V4CrRu5 (P4/mmm) | DFT (r2SCAN) | saturation magnetic polarisation J_s 0.096 T | DOS spin polarization at E_F 28 %